## amorphous In-Ga oxide (In:Ga = 3:1), O atom (bonded to 4 In; to 2 In and 1 Ga without the defect; 2.61 Å from the defect) at interstitial H (charge -1; as H on metal; nearest metals Ga at 1.6 Å, In at 2.4 Å, In at 3.1 Å, In at 3.3 Å and Ga at 3.6 Å)
LAK on r2SCAN geometries results
remark: such values missed their lab check; a learned potential made the glass; usually not the lowest form at this charge; includes a lasting rearrangement of the glass
oxygen-17 quadrupolar coupling C_Q: 2.19 MHz

## a-In–Ga–Zn–O with cation ratio In:Ga:Zn = 1:4:1, Zn atom (bonded to 4 O at 1.89 to 2.22 Å), defect-free, quenched sample 5
r2SCAN with semicore states results
remark: such values missed their lab check; a learned potential made the glass
⁶⁷Zn quadrupolar coupling constant C_Q: 42.8 MHz

## reaction Ru(C2H5)Cp(CO)2* → Ru(C2H5)Cp(CO)* + CO* on Ru(10-15) precovered with 8.9 NH per nm², 1.69 nm² cell
optB88-vdW//rev-vdW-DF2 results
remark: the same calculation in rev-vdW-DF2 missed its lab check on clean surfaces' barriers
reaction barrier measured from the adsorbed reactant: 0.37 eV
E<sub>TS</sub> − E(gas-phase reactant): -1.18 eV

## zinc-blende GaP [F-43m], Cr on Ga's site, charge -1, 4 unpaired electrons, no free-carrier scattering, 1e20 defects/cm³
HSE06 (partly with r2SCAN force constants) + T-matrix and Boltzmann transport results
remark: the same calculation in r2SCAN missed its lab check on dopants that give free carriers; the defect's scattering is probably a little low; leaves out scattering by the defect's spin or reorientation; rough, as its electronic state depends on the k-points
mode-averaged phonon-defect scattering rate at ν = 0.5 THz: 0.20 ns⁻¹
mode-averaged phonon-defect scattering rate at ν = 1 THz: 5.6 ns⁻¹
mode-averaged phonon-defect scattering rate at ν = 1.5 THz: 94 ns⁻¹
mode-averaged phonon-defect scattering rate at ν = 2 THz: 120 ns⁻¹
mode-averaged phonon-defect scattering rate at ν = 3 THz: 66 ns⁻¹

## Pca2₁ Hf<sub>0.5</sub>Zr<sub>0.5</sub>O<sub>2</sub> with 3.12% Ba on cation sites, compensated by vacancies on 1.56% of O sites, (001) film at 0% biaxial strain, one quasi-random Zr16Hf15BaO63 cell, uniform polarization reversal with oxygen crossing the cation planes, through Pbcm
DFT-r2SCAN results
remark: not checked against measurements
ferroelectric switching energy barrier: 156.8 meV per formula unit
energy of the switched state relative to the initial state, with the dopant sites unchanged: 0.8 meV per formula unit
P<sub>s</sub> along c (ΔP/2): 65.4 μC/cm²

## low-density non-crystalline InGaZnO<sub>4</sub> (mass density 5.53 g/cm³), 19 O atoms (those within 4 Å of the defect) at an O vacancy with one H 3.2 Å away (charge -1; as H on metal; the missing O was bonded to 3 In and 1 Ga; the metals nearest to the vacant site are Zn at 1.4 Å, In at 1.8 Å, In at 2.3 Å, Ga at 3.0 Å and Ga at 3.5 Å)
DFT-r2SCAN results
remark: not checked against measurements; a learned potential made the glass; metals trap two of the electrons, and in HSE06 such forms are almost never as stable as charge +1; includes a lasting rearrangement of the glass; without the cell's charged background, about 0.2 eV higher per unit of positive charge
average initial-state O 1s core-level binding energy shift relative to the same atoms in the defect-free structure: -0.01 eV

## reaction Rh(acac)(cod)* → Rh(cyclo[CH2CH2CHCHCH2CHCHCH])(acac)* + H* on Rh(111) precovered with 5.7 CO per nm², 1.57 nm² cell, acac: acetylacetonate, cod: 1,5-cyclooctadiene
RPBE//rev-vdW-DF2 results
remark: the reactant is unbound in this method, so this means little
reaction barrier measured from the adsorbed reactant: 1.11 eV

## zircon-type ZrSiO<sub>4</sub>, complex of a La atom occupying a Zr lattice site and a H interstitial, charge +1, spin 1/2, about C1 symmetry
DD-PBE0 on HSE06 geometries results
remark: this charge is never the stable one
spin population summed over all H atoms: 0.00 electrons
spin population summed over all La atoms: 0.01 electrons
spin population summed over all O atoms: 1.03 electrons
spin population summed over all Si atoms: -0.01 electrons
spin population summed over all Zr atoms: -0.02 electrons

## beta-Ga<sub>2</sub>O<sub>3</sub> [C2/m], Ba atom occupying a Ga lattice site, tetrahedral Ga site, charge -1
r2SCAN + T-matrix results
remark: not checked against measurements; the defect's scattering is probably a little low; a charged defect's resonance can depend on the cell's size
lowest resonant phonon-scattering frequency, sharp or broad, from the scattering phase shifts: 1.8 THz

## dissociation of adsorbed CoH(PF<sub>3</sub>)<sub>4</sub> into adsorbed CoH(PF<sub>3</sub>)<sub>3</sub> and PF<sub>3</sub> on Si-terminated CoSi<sub>2</sub>(111) with 5.4 preadsorbed Cl atoms per nm², 1.49 nm² cell
harmonic transition-state theory on RPBE//rev-vdW-DF2 results
remark: the barrier may be too high, as the path starts above the reactants' lowest state; only an estimate, as no saddle converged; may be too fast, as any rise to the separated fragments isn't counted
log₁₀ of the reaction probability per gas-surface collision at 300 °C, without blocking by the layer: -31.8

## bare GaN(10-10), ordered monolayer of the carboxylic acid C12H24O3 (R-COOH → RCOO* + H*, R = 11-hydroxyundecyl, H* on a surface anion)
r2SCAN+rVV10 on rev-vdW-DF2 geometries results
remark: this kind of calculation missed its lab check
grafting density giving the lowest per-molecule energy (of 2.43, 3.04 and 4.06): 3.04 molecules/nm²

## monoclinic ZrO<sub>2</sub> [P2<sub>1</sub>/c], N interstitial, net spin 1 μB at charge 0 and 0 μB at charge -1, in a metastable form at charge 0
HISS results
remark: one charge is never the lowest (negative U); this method missed its lab check
(-/0) acceptor level above the valence band: 3.08 eV
(-/0) acceptor level below the conduction band: 3.05 eV

## Zn_Ga substituent at a Ga dangling-bond site with three N back-bonds near the SiO<sub>2</sub>/polar-GaN interfaces, 0.6 Å into the GaN from interface 1, the Ga face, (0001), of GaN against SiO2
DFT-HSE06 results
remark: one site in one model
M<sub>tot</sub> (spin) for charge state 0: 0.00 μB
minimum bond length at the Zn atom (Zn–N bond), charge state 0: 1.948 angstrom
IAO partial charge on Zn (charge state 0): 1.46 e

## non-crystalline GeO<sub>2</sub>, reaction Ge-O + HCl → Ge-Cl + H-O of one molecule with one Ge-O bond, at one 1.75 Å bond picked for a low transition state, with the attacked Ge bonded to 4 O, and the leaving O to 2 Ge at an angle of 128° to the bond
transition-state theory on r2SCAN+rVV10 results
remark: not checked against measurements; a learned potential made the glass; other bonds change too; may be several orders of magnitude too high; the highest of 2 saddles; rough, as the saddle's unstable mode wasn't resolved; a higher saddle may lie on the way; no tunnelling or back reaction
log10 of the first-order rate constant in s⁻¹ at 25 °C for a molecule adjacent to the bond: 2.8
log10 of the number of reactions per bond per second at 25 °C when equilibrated with the gas at 1 bar: 2.8

## alpha-Al<sub>2</sub>O<sub>3</sub> [R-3c], complex of an Y atom occupying an Al lattice site and an O vacancy defect, in its lowest form at each charge
DD-r2SCAN results
remark: not checked against measurements
relaxation volume for q = +2, E<sub>F</sub> at the VBM: 12.0 Å3
relaxation volume in charge state +2 with the Fermi level at the conduction band minimum: 28.1 Å3
∂E^f/∂ε<sub>biax</sub>, (001) plane, tensile ε > 0, q = +2, E<sub>F</sub> = VBM: -65 meV/%
dE_f/dε for uniaxial stress ∥ [100] (ε > 0 in tension, q = +2, E<sub>F</sub> = E<sub>VBM</sub>, min. over orientations): -44 meV/%
strain coefficient of the formation energy (tension positive) for uniaxial loading along [100] with free lateral relaxation, most positive over orientations, charge +2, Fermi level at E<sub>V</sub>: 0 meV/%

## V<sub>2</sub>AlC [P6<sub>3</sub>/mmc], Mn atom occupying a C lattice site
optB86b-vdW on r2SCAN geometries results
remark: not checked against measurements
dissolution energy of Mn with bulk Mn and diamond as reference states: 4.77 eV

## β-Si<sub>3</sub>N<sub>4</sub>, complex of a B atom occupying a Si lattice site and a Hf atom occupying a Si lattice site, charge 0, spin 1/2, about Cs symmetry, nucleus: B with 4 N at 1.56 to 1.69 Å, part of the defect, 1.59 Å from the atom with the most spin
PBEsol on HSE06 geometries results
a<sub>iso</sub>(¹¹B): -11.8 MHz
axial part b of the boron-11 hyperfine tensor (where A∥ = a + 2b): 1.38 MHz
nuclear quadrupole coupling constant of ¹¹B: -0.66 MHz
Voronoi atomic spin population ρ: -0.006 electrons

## layered hexagonal (held flat) AlN with Be on 16.7% of the cation sites and Ge on 16.7% of the cation sites, stress-free, one quasi-random Al32Be8Ge8N48 cell
DFT-PBEsol results
remark: the same calculation in HSE06 missed its lab check
calculated E<sub>gap</sub> (counting any defect levels): 1.64 eV

## Al(C2H5)2(Cp)* ⟶ Al(C2H5)(Cp)* + C<sub>2</sub>H<sub>5</sub>* on Al/Ru-terminated RuAl (110)
r2SCAN+rVV10//rev-vdW-DF2 results
remark: this method puts whole depositions too far uphill; an adsorbate's ring lies on the surface, and has nearly left its metal; the slab's lower magnetic state isn't used
surface reaction energy ΔE, each adsorbate in its own cell: -0.30 eV

## H<sub>2</sub>O<sub>2</sub>/HF oxidation of the Ge-Ge bond in Ge(OH)<sub>3</sub>-GeH<sub>3</sub>, a cluster model of germanium, in water, 3 further explicit waters, etchant at 1 mol/L, its parts already together, multistep oxidation
ωB97M-V/C-PCM//B3LYP-D4 results
remark: this method missed its lab check; B3LYP-D4 and ωB97M-V disagree, so the saddle may be misplaced; ωB97M-V's barriers for Ge and SiGe are far above those from measured etch rates
Gibbs energy of activation at 25 °C taken as the largest increase from the reactants or any preceding minimum: 114.1 kJ/mol
log10 of the pseudo-first-order Eyring rate constant per bond in s⁻¹ at 25 °C and 1 mol/L preassociated etchant: -7.2

## gas-phase product complex Co((CH<sub>3</sub>)<sub>3</sub>CNH)(CO)<sub>3</sub>·CH<sub>3</sub>CHCH<sub>2</sub> from the protonolysis Co(CH<sub>2</sub>CHCH<sub>2</sub>)(CO)<sub>3</sub> + (CH<sub>3</sub>)<sub>3</sub>CNH<sub>2</sub>, singlet
ωB97X-V results
Co–C distance (bond broken in the reaction): 2.13 angstrom
cobalt-carbon bond order from Mayer analysis for the bond that the reaction breaks: 1.06
H–N distance (bond broken in the reaction): 2.42 angstrom
hydrogen-nitrogen bond order from Mayer analysis for the bond that the reaction breaks: 0.00
r_Co–N (bond formed during the reaction): 1.97 angstrom
Mayer bond order of the Co–N bond formed in the reaction: 0.77

## a-In–Ga–Zn–O with cation ratio In:Ga:Zn = 1:3:6, Zn atom (bonded to 4 O; 2.98 Å from the defect) (the lower in coupling of 2 such) at interstitial H (charge -1; as H on metal; nearest metals In at 1.8 Å, Zn at 1.9 Å, Zn at 2.5 Å, Zn at 3.0 Å and Zn at 3.0 Å)
HSE06 on r2SCAN geometries results
remark: such values missed their lab check; a learned potential made the glass; usually not the lowest form at this charge
⁶⁷Zn quadrupolar coupling constant C_Q: -19.2 MHz

## HfO<sub>2</sub>(001) (monoclinic, fluorinated, bridging F: 7.6 nm⁻²), F atom (bonded to 3 Hf of the surface) of reacted F2 (split into 2 × F (on Hf)), coverage 0.95 per nm²
PBEsol ΔSCF on r2SCAN+rVV10 geometries results
remark: not checked against measurements; one of several forms of this termination; the surface is metastable, as it has a lower form; other products may be lower
F 1s binding energy minus that of F bonded to F in gaseous F<sub>2</sub>: -5.42 eV

## wurtzite AlN [P63mc], Re on Al's site, net spin 0 μB at charge +4 and 1 μB at charge +3
DFT-HSE06 results
remark: an unsure charge correction; such values missed their lab check
Franck–Condon energy E<sub>FC</sub> in final charge state +4, from the ground-state geometry of initial charge state +3: 0.74 eV
Huang–Rhys factor in charge state +4, starting from the geometry of charge state +3: 11
effective phonon frequency ħΩ for charge state +4 in the +4/+3 configuration coordinate diagram: 56 meV
Franck–Condon energy E<sub>FC</sub> in final charge state +3, from the ground-state geometry of initial charge state +4: 0.76 eV
Huang–Rhys factor in charge state +3, starting from the geometry of charge state +4: 12
effective phonon frequency ħΩ for charge state +3 in the +4/+3 configuration coordinate diagram: 57 meV

## dissociation of [Sc(C<sub>4</sub>H<sub>5</sub>O<sub>6</sub>)(H<sub>2</sub>O)<sub>6</sub>]²⁺ into [Sc(C<sub>4</sub>H<sub>4</sub>O<sub>6</sub>)(H<sub>2</sub>O)<sub>4</sub>]⁺, H⁺ and 2 H<sub>2</sub>O in water, ligand, in any protonation state: L-tartrate
PBE0-D3(BJ)/SMD//B3LYP-D4 with 12 explicit outer waters results
remark: the same calculation in ωB97M-V/SMD missed its lab check; the method's mean absolute error on like measurements is 2.2 log units
dissociation constant (pKa, 25 °C): -4.1

## amorphous Ga-Zn oxide (Ga:Zn = 1:1), O atom (bonded to 2 Ga and 1 Zn; 2.75 Å from the defect) at an O vacancy holding two H (charge 0; as two H on metals; the missing O was bonded to 2 Ga and 1 Zn; nearest metals Ga at 1.8 Å, Zn at 2.0 Å, Zn at 3.0 Å, Zn at 3.1 Å and Ga at 3.2 Å)
DFT-r2SCAN results
remark: such values missed their lab check; a learned potential made the glass; includes a lasting rearrangement of the glass
oxygen-17 quadrupolar coupling C_Q: 4.86 MHz
electric field gradient asymmetry parameter: 0.52

## Mg<sub>3</sub>CdTe<sub>4</sub> [P-43m], C atom occupying a Mg lattice site, an ordered alloy
r2SCAN+rVV10 with HSE06 band edges results
remark: spin-orbit coupling matters here, and is left out; a charge may not be stable; the host's gap may be too narrow
(-/0) acceptor level above the valence band: 2.23 eV
(-/0) acceptor level below the conduction band: 0.52 eV
(2-/-) double acceptor level above the valence band: 2.35 eV
(2-/-) double acceptor level below the conduction band: 0.41 eV

## Si at the coincidence interface of Ir(111) with TiN(001), most stable site, one solute atom per 1.02 nm², matched at 16:11 surface cells, rotated by 4.3°, TiN strained by 3.6% and 0.3%
DFT-r2SCAN results
remark: an idealized interface, with no sites tried inside the TiN
shortest Si-Ir distance from the solute: 2.45 angstrom
shortest Si-Ti distance from the solute: 2.93 angstrom
shortest Si-N distance from the solute: 3.01 angstrom
Bader charge of solute Si: 1.07 e
atomic volume of the Si solute (Voronoi): 14.0 Å3

## interstitial H in amorphous In-W-Zn oxide (In:W:Zn = 3:1:2), 155-atom sample no. 6
HSE06 + transition-state theory with r2SCAN prefactors results
remark: a learned potential made the glass; the activation energy is too high, to judge by measurements on In-Ga-Zn oxides
E<sub>a</sub>(D) of the defect (q = +1, 100–400 °C): 1.16 eV
log10 of the diffusion pre-exponential factor D<sub>0</sub> in cm²/s, charge state +1, 100 to 400 °C: -1.3

## Co interstitial in a-Y<sub>2</sub>O<sub>3</sub>, mean over cells' lowest sites
r2SCAN+rVV10 on r2SCAN geometries results
remark: not checked against measurements; a learned potential made the glass; charge or spin leaves the guest in some cells
(-/0) acceptor level above the valence band: 3.64 eV

## A-La<sub>2</sub>O<sub>3</sub>, C atom occupying an O lattice site, net spin 1 μB at charge -1 and 0 μB at charge -2
DFT-HSE06 results
remark: the host also self-traps holes; such values missed their lab check
photoluminescence linewidth at 0 K for recombination of a valence-band hole with the defect in charge state -2: 0.41 eV

## TiC [Fm-3m], N at a vacancy trap on the Ti sublattice, N next to 5 Ti, host C displaced off the lattice sites, including the vacancy's formation, N taken from NH3 with release of H2, removed Ti referred to the pure element
r2SCAN+rVV10 on rescaled r2SCAN geometries results
remark: not checked against measurements
solution energy without ZPE correction: 5.20 eV
solution energy with zero-point vibrational energy (ZPVE) evaluated at the r2SCAN level: 4.78 eV